[WC] Pb₂SiGe₂ in Cm, #8 (remark: doubtful: it includes the strain energy of another functional's geometry): E_form = 0.28 eV per atom